crystal	space group	method	remark	mixing energy relative to ScCuSe2 and ScAgSe2 in the P-3m1 structure [meV/atom]
Sc3Cu2AgSe6	P-31m, No. 162	DFT-PBEsol	doubtful: the cell and its end members may not have kept one structure	16.79